Simulation summary

LAK on r²SCAN geometries predicts that Cl-doped β-Ga<sub>2</sub>O<sub>3</sub> (C2/m, 5.56% of O sites substituted, 3.2×10²¹ cm⁻³) (periodic array of neutral dopants, site beside 3 Ga (1 of them tetrahedral), at the undoped r2SCAN lattice, no spin-orbit coupling) (remark: not checked against measurements) has a Fermi level above the conduction band edge (undoped host with as many electrons in jellium) of 1.889 eV.

HSE06-D3(BJ)//r²SCAN+rVV10 gives the reaction MoCl5 → MoCl4* + Cl* (with one of the surface's O pulled off it and onto the Mo) on amorphous TiO<sub>2</sub> film surface with an areal OH density of 4.1/nm² (1.46 nm² surface unit cell) (remark: not checked against measurements; one patch of a glass that a learned potential made; other bonds change too) a reaction energy (from the separated reactants to the adsorbed products) of -2.42 eV.

r²SCAN+rVV10 predicts that the reaction Mg-O + H2O → Mg-OH + H-O of one molecule with one Mg-O bond in amorphous-phase CaMgSi<sub>2</sub>O<sub>6</sub> (at one 1.97 Å bond picked as typical, with the attacked Mg bonded to 6 O, and the leaving O to 1 Si, 1 Mg and 1 Ca at angles of 101° and 129° to the bond, in the product) (remark: a learned potential made the glass; other bonds change too; the attacked bond doesn't fully break) has a distance from the attacked Mg to the leaving O of 2.11 Å, a distance from the attacked Mg to the molecule's O of 1.95 Å, a distance from the molecule's O to the transferred H of 2.69 Å and a distance from the leaving O to the transferred H of 0.99 Å.

harmonic transition-state theory on r²SCAN+rVV10//rev-vdW-DF2 predicts that the reaction Ru(Me-amd)* → Ru(CH3NC(CH3)NCH2)* + H* on Ru(10-15) (Me-amd: N,N'-dimethylacetamidinate) (remark: the same calculation in rev-vdW-DF2 missed its lab check on barriers) has a log10 of the forward rate constant in s⁻¹ (200 °C) of 7.6, a log10 of the forward rate constant in s⁻¹ (300 °C) of 8.5, a log10 of the forward rate constant in s⁻¹ (400 °C) of 9.2 and a log10 of the backward rate constant in s⁻¹ (300 °C, per site at unit coverages) of 4.6.

ωB97M-V//ωB97X-D3(BJ) predicts that gas-phase bond cleavage in SnCl<sub>3</sub>⁻ yielding SnCl<sub>2</sub> + Cl⁻ (remark: not checked against measurements) has a dissociation energy at 0 K of 2.35 eV.

DFT (LDA) gives Pca2₁ Hf<sub>0.5</sub>Zr<sub>0.5</sub>O<sub>2</sub> with 6.25% Gd on cation sites, compensated by vacancies on 1.56% of O sites (ε = -3% (biaxial), (111) film, Hf<sub>15</sub>Zr<sub>15</sub>Gd<sub>2</sub>O<sub>63</sub> SQS supercell, uniform P reversal along the tetragonal-mediated path) (remark: the same calculation in r2SCAN+rVV10 missed its lab check; real films switch at far lower fields) an intrinsic coercive field from the path's steepest slope (forward) of 12.0 MV/cm and an intrinsic coercive field from the path's steepest slope (backward) of 6.2 MV/cm.

DFT-r2SCAN gives (Zn, O)-codoped rock-salt GaN with 4.17% of the cations replaced by Zn and 4.17% of the anions by O (zero stress, one Ga<sub>46</sub>Zn<sub>2</sub>N<sub>46</sub>O<sub>2</sub> special quasirandom structure (SQS)) (remark: not checked against measurements) a lattice constant a of 4.223 Å.

r²SCAN+rVV10 predicts that Hf<sub>0.5</sub>Zr<sub>0.5</sub>O<sub>2</sub> in the monoclinic P21/c phase with cation-site fractions of 6.25% La and 3.12% Ce and a compensating O-site vacancy fraction of 1.56% (zero stress, one Zr<sub>15</sub>Hf<sub>14</sub>La<sub>2</sub>CeO<sub>63</sub> special quasirandom structure (SQS)) has an effective coordination number of Ce of 6.3, a mean bond length of Ce of 2.267 Å, an effective coordination number of O of 3.3 and a mean bond length of O of 2.146 Å.

DFT-HSE06 gives the Cr<sub>Ga</sub> defect in IGZO [P2/m] (Ga and Zn ordered in rows, charge +2, spin 1/2, about Cs symmetry, nucleus: In with 6 O at 2.14 to 2.40 Å, 3.61 Å from the atom with the most spin) (remark: the isotropic part lacks core polarization) an isotropic ¹¹⁵In hyperfine coupling a of 14.9 MHz and an axial ¹¹⁵In hyperfine coupling b (A∥ = a + 2b) of 0.25 MHz.

ωB97M(2)//PBE0-D3(BJ) predicts that the gas-phase reaction [Sr(NMe2)2]2 → 2 Sr(NMe2)2 (remark: not checked against measurements) has a dissociation enthalpy at 298 K of 266.0 kJ/mol.

binary-encounter-Bethe (BEB) theory on Hartree-Fock orbitals with an ωB97M-V threshold predicts that gaseous Si(iBu)Cl2 (name: dichloro(isobutyl)silicon) (remark: not checked against measurements) has a peak total electron-impact ionization cross section of 19.3 Å² and an electron energy at the peak of the ionization cross section of 72 eV.

DFT-r2SCAN predicts that an O atom (bonded to 2 In and 1 Ga; 3.29 Å from the defect) at an O vacancy (charge 0; the missing O was bonded to 3 In; nearest metals In at 1.8 Å, In at 2.0 Å, In at 2.0 Å, Ga at 3.2 Å and In at 3.6 Å) in a-InGaO (In:Ga = 1:1) (remark: such values missed their lab check; a learned potential made the glass) has a quadrupole coupling C_Q of ¹⁷O of 3.70 MHz and a field-gradient asymmetry η of 0.46.

scalar-relativistic CCSD(T) gives a free pair of neutral lithium and titanium atoms (lowest electronic state found, head-on collision, vs. center-of-mass energy) (remark: not checked against measurements) a distance of closest approach (at 1000 eV) of 0.2536 Å and a distance of closest approach (at 3000 eV) of 0.1385 Å.

r²SCAN+rVV10 gives tetragonal P42/nmc HfO<sub>2</sub> co-doped with Y on 3.12% of cation sites and F on 1.56% of anion sites (zero stress, one Hf<sub>31</sub>YO<sub>63</sub>F special quasirandom structure (SQS)) (remark: this method missed its lab check) an energy relative to the polar Pca21 phase of 78.6 meV per formula unit.

r²SCAN+rVV10 predicts that the reaction MoOF4 → MoOF3* + F* on Co(0001) (clean surface) (0.84 nm² surface unit cell) (remark: not checked against measurements) has a reaction energy (from the separated reactants to the adsorbed products, with the surface annealed) of -2.24 eV.

DFT-r2SCAN gives Al substituted for Si at the (113) twin boundary in TiSi<sub>2</sub> (C54 structure) (2.79 solute atoms per nm², axes named a < b < c) a shortest Al-Si distance of 2.64 Å, a shortest Al-Ti distance of 2.78 Å, a Bader charge of the Al solute of 0.88 e and an expansion normal to the boundary, relative to the clean one of 0.01 Å.

transition-state theory with Eckart tunneling on ωB97M-V//ωB97X-D3(BJ) gives the formation of MoH(CH3)(CO)5 from Mo(CO)5 and CH4 by gas-phase oxidative addition (remark: this method missed its lab check on rates; may be far slower at low pressure) a log10 of the rate constant in cm³ molecule⁻¹ s⁻¹ (100 °C, high-pressure limit) of -25.8, a log10 of the rate constant in cm³ molecule⁻¹ s⁻¹ (200 °C, high-pressure limit) of -22.9, a log10 of the rate constant in cm³ molecule⁻¹ s⁻¹ (300 °C, high-pressure limit) of -21.0 and a log10 of the rate constant in cm³ molecule⁻¹ s⁻¹ (400 °C, high-pressure limit) of -19.6.

PBE0-D3(BJ)//ωB97X-D3(BJ) gives gaseous MnI3 (name: manganese triiodide) (remark: not checked against measurements; probably a little low, as the bonds to iodine come out too short) a vertical electron affinity of 3.25 eV.

optB88-vdW//r²SCAN+rVV10 gives MoF6 adsorbed on a full inhibitor layer of aniline (bound by aniline → C6H6N* + ½ H2; 2.0 per nm²) on W(110) (clean surface) (1.48 nm² surface unit cell) (remark: not checked against measurements) a molecular adsorption energy (negative if bound) of -3.85 eV.

DFT-r2SCAN predicts that 12.5 cat.% Ce-doped tetragonal HfO<sub>2</sub> (P42/nmc), dopants filling adjacent cation planes in turn normal to the polar-phase c axis (σ = 0, Hf<sub>28</sub>Ce<sub>4</sub>O<sub>64</sub> supercell) (remark: the same calculation in r2SCAN+rVV10 missed its lab check; the tetragonal cell is distorted, and is tetragonal only on average) has a mean static permittivity (at fixed strain) of 30.8, a lowest principal static permittivity (at fixed strain) of 26.5, a middle principal static permittivity (at fixed strain) of 32.2 and a highest principal static permittivity (at fixed strain) of 33.8.

PBE0-D3(BJ) predicts that the gas-phase reaction VO(OiPr)3 → VO(OiPr)2 + OiPr (remark: not checked against measurements) has a bond dissociation enthalpy at 298 K of 348.3 kJ/mol and a reaction entropy at 298 K and 1 bar of 240 J/(mol K).

RPBE//rev-vdW-DF2 predicts that the surface reaction CH<sub>3</sub>CH(CH<sub>3</sub>)CH<sub>3</sub>* → CH<sub>3</sub>CH(CH<sub>2</sub>)CH<sub>3</sub>* + H* on the Al-terminated γ-TiAl(110) surface (remark: the reactant is unbound in this method, so this means little) has an activation barrier from the adsorbed reactant of 1.82 eV.

ωB97M(2)//PBE0-D3(BJ) predicts that the gas-phase reaction ZrCl3 → ZrCl2 + Cl (remark: not checked against measurements; a ground state's spin is unsure) has a bond dissociation enthalpy at 298 K of 511.5 kJ/mol.

CCSD(T)//ωB97X-D3(BJ) gives the gas-phase dissociative ionization e⁻ + InMe3(C2H4) → InMe2(C2H4) + CH3⁺ + 2 e⁻ (remark: not checked against measurements) a thermochemical threshold energy at 0 K of 12.54 eV.

harmonic transition-state theory on RPBE//rev-vdW-DF2 predicts that CHCHC(ads) → CHC(ads) + CH(ads) on Rh(211) has a log10 of the forward rate constant in s⁻¹ (200 °C) of 0.3, a log10 of the forward rate constant in s⁻¹ (300 °C) of 2.5, a log10 of the forward rate constant in s⁻¹ (400 °C) of 4.1 and a log10 of the backward rate constant in s⁻¹ (300 °C, per site at unit coverages) of -0.4.

LAK on r²SCAN geometries gives an O atom (bonded to 2 Ga and 1 Zn; 3.19 Å from the defect) at interstitial H (charge +1; as a hydroxyl; nearest metals Ga at 2.4 Å, Ga at 2.6 Å, Zn at 2.6 Å, Zn at 2.6 Å and Zn at 2.6 Å) in amorphous Ga-Zn oxide (Ga:Zn = 1:1) (remark: such values missed their lab check; a learned potential made the glass; includes a lasting rearrangement of the glass) a quadrupole coupling C_Q of ¹⁷O of 5.12 MHz.

scalar-relativistic Hartree-Fock predicts that a free pair of neutral argon and chromium atoms (state: lowest found, energy reference: free atoms) (remark: not checked against measurements) has an interaction energy (1.8 Å apart) of 4.818 eV, an interaction energy (2 Å apart) of 2.440 eV, an interaction energy (2.2 Å apart) of 1.325 eV, an interaction energy (2.4 Å apart) of 0.782 eV, an interaction energy (2.6 Å apart) of 0.497 eV and an interaction energy (2.8 Å apart) of 0.332 eV.

ωB97M-V//PBE0-D3(BJ) predicts that the gas-phase reaction CH2CHNH2 → CH2CHNH + H has a reaction enthalpy at 298 K of 371.4 kJ/mol.

HISS gives interstitial H in amorphous In-Zn-O with an In/Zn atomic ratio of 1/5 (sample average) (remark: a learned potential made the glass; the activation energy is too high, to judge by measurements) a long-range migration barrier from the deepest site (charge +1) of 1.30 eV.

r²SCAN-D4//ωB97X-D3(BJ) gives the prereactive complex in the gas-phase abstraction reaction of H atoms with RhH(CO)<sub>4</sub> forming Rh(CO)<sub>4</sub> and H<sub>2</sub> (spin multiplicity 2) (remark: not checked against measurements) an enthalpy at 298 K relative to the separated reactants of 0.1 kJ/mol.

r²SCAN+rVV10//rev-vdW-DF2 predicts that the reaction Ta(NH)I2* + H* → Ta(NH)I* + HI* on N-terminated ε-TaN(10-11) (remark: this method puts whole depositions too far uphill) has a reaction energy (each species adsorbed separately) of 2.60 eV.

harmonic transition-state theory on r²SCAN+rVV10//rev-vdW-DF2 gives the dissociation of adsorbed CH<sub>3</sub>CH(CH<sub>3</sub>)OH into adsorbed CH<sub>3</sub>C(CH<sub>3</sub>)OH and H on Mo(110) (remark: the same calculation in rev-vdW-DF2 missed its lab check on barriers) a log10 of the forward rate constant in s⁻¹ (200 °C) of 4.6, a log10 of the forward rate constant in s⁻¹ (300 °C) of 6.0, a log10 of the forward rate constant in s⁻¹ (400 °C) of 7.0, a log10 of the backward rate constant in s⁻¹ (300 °C, per site at unit coverages) of 3.0 and a log10 of the reaction probability per collision from the gas (300 °C) of -0.9.